Computed values

- TaRh₂ (space group #65), (010) surface plane, 11.9 Å slab: HSE06 hybrid DFT (remark: doubtful: it includes the strain energy of another functional's geometry) surface energy γ 2.85 J m-2
- CsInBr₃ (space group #225), (110) surface plane, 8.0 Å slab: HSE06 hybrid DFT surface energy γ 0.08 J m-2